Calculated properties

Crystal, Space group, Theory, Volume [Å³ per atom]
Ag3Mg4Ru, P4/mmm, revTPSS, 17.1
CNb3Sn, Cmcm, DFT-PBEsol, 15.9